Calculated properties

Crystal & System & Functional & Remark & Segregation energy from the same sort of site in bulk NiSi (negative if bound) (most stable site) [eV] \\
\hline
S substituting for Ni at the (011) twin boundary in MnP-type NiSi & 1.51 solute atoms per nm² & r²SCAN & not checked against measurements & -0.33 \\